Computed values

cubic zinc blende Al0.67Sc0.33N with As replacing 2.08% of the anions, stress-free, one quasi-random Al32Sc16N47As cell by r²SCAN+rVV10 -> effective coordination number of As 4.0, mean bond length of As 2.322 Å